Computed values

PET-OMat-S (machine-learned potential) run on NbMnB2 (space group Amm2, no. 38) finished: cell volume per atom = 10 A^3/atom